When Sn2Ge4SiC [Fmm2] (+2.4% uniaxial strain along [001]) is calculated with GGA-PBEsol, the volume is 22 Å³/atom.